Formula	Case	Method	Remark	Intrinsic activation energy of the surface step, from the adsorbed reactant [eV]
the reaction NiCp(NO)* → Ni(cyclo[CCHCHCHCH])(NO)* + H* on Al/Ni-terminated NiAl(110) precovered with 4.3 C2H5 per nm²	0.94 nm² cell	rev-vdW-DF2	this method missed its lab check on clean surfaces' barriers; the layer rearranges into a higher form than its reference, and a lower one may exist; the barrier may be too high, as the path starts above the reactants' lowest state	1.78
SiH2OC(CH3)(CHC(CH3)(O))(ads) → acac(ads) + SiH2(ads) on CoSi2(110) (Co/Si-terminated)	acac: acetylacetonate	rev-vdW-DF2	this method missed its lab check	0.91